First-principles data

* BN [F-43m], Ti interstitial (Ti_{i}), neutral, 1e20 defects/cm³: HSE06 (partly with r²SCAN force constants) + T-matrix and Boltzmann transport (remark: the same calculation in r2SCAN missed its lab check; from a small supercell, whose images affect the defect strongly) lattice thermal conductivity at 300 K (free paths limited by boundaries to 20 nm) 47.9 W/(m K), lattice thermal conductivity at 300 K (free paths limited by boundaries to 100 nm) 97.7 W/(m K), lattice thermal conductivity at 300 K (free paths limited by boundaries to 1000 nm) 162 W/(m K)
* gaseous SnHMe3, name: hydridotrimethyltin: binary-encounter-Bethe (BEB) theory on G0W0 levels//ωB97X-D3(BJ) (remark: not checked against measurements) electron energy at the peak of the ionization cross section 66 eV
* short-circuited Ru(0001)/Hf0.5Zr0.5O2(111)/Ru(0001) capacitor with a polar Pca2_1 film, 6 cation planes thick, ordered alloy, hcp Ru strained to fit the film, abrupt single-domain model, polarization counted from cubic fluorite, polarized from bottom to top, with one added O atom just under cation plane 3 from the bottom (by its place in the cubic fluorite), one per 45 Å², neutral cell, planes counted from the interface that the polarization points away from: r²SCAN+rVV10 (remark: not checked against measurements; the defect may be spread over several sites) out-of-plane polar cation-anion offset in cation plane 1 0.41 Å, out-of-plane polar cation-anion offset in cation plane 2 0.54 Å, out-of-plane polar cation-anion offset in cation plane 3 0.23 Å, out-of-plane polar cation-anion offset in cation plane 4 0.14 Å, out-of-plane polar cation-anion offset in cation plane 5 0.16 Å, out-of-plane polar cation-anion offset in cation plane 6 0.20 Å
* hydroxylated monoclinic ZrO2(-111) with 2.3 terminal OH, 2.3 bridging OH and 2.3 H2O per nm², reaction O-H* + SiH(NMe2)3 → O-SiH(NMe2)2* + HNMe2 (first ligand exchange), 1.33 nm² cell: ωB97M-V//r²SCAN+rVV10 (remark: r2SCAN+rVV10 missed its lab check on barriers) activation barrier (from the adsorbed state) 0.40 eV, transition-state energy (relative to the separated reactants) -0.53 eV, reverse barrier (from the adsorbed products) 1.19 eV, overall barrier (largest rise from any state to a later one, desorption included) 0.55 eV
* alpha-Al2O3 [R-3c], Ni on Al's site, net spin 0 μB at charge +1 and 1 μB at charge 0: HSE mass-weighted displacement ΔQ between the charge states (+1/0) 1.21 amu^½ Å, largest displacement of an atom between the charge states (+1/0) 0.14 Å
* Si dangling bond (backed by three C) with added SH near the interface of Al2O3 on 4H-SiC(0001), 0.9 Å into the 4H-SiC from interface 1, the Si face, (0001), of 4H-SiC against Al2O3: HSE (remark: one site in one model; shallow levels aren't counted; a lower structure may be missing; the passivant also bonds to other atoms; the passivant doesn't stay bonded at the defect; the defect moves or rebonds away from this site; a nearby site is lower; a lower state of another sort isn't counted; its depth differs with its charge) stable charge with the Fermi level at the VBM of 4H-SiC 2 e, stable charge with the Fermi level at the CBM of 4H-SiC 0.00 e
* distorted, bare (100) slab of cubic TaN, C atom (bonded to 3 H and N; one of 4 alike) of intact adsorbed W(NtBu)2(NMe2)2, coverage 0.65 per nm²: PBEsol ΔSCF on r²SCAN+rVV10 geometries (remark: its lab check passed, but had no case like this; the thin slab distorts; the surface is metastable, as it has a lower form; the slab is probably too thin, so it may be 0.4 eV off; at best metastable, as a reacted form is lower; a bond of the surface opens) core-level C 1s binding energy (from the Fermi level, calibrated to one measured line) 285.87 eV
* baddeleyite-type HfO2, H interstitial (H_{i}), charge -1: PBEsol (partly with r²SCAN force constants) + T-matrix (remark: not checked against measurements; the defect's scattering is probably a little low; a charged defect's resonance can depend on the cell's size; the host's anharmonic force constants fit less well than usual) lowest resonant phonon-scattering frequency (sharp or broad, from the scattering phase shifts) 7.7 THz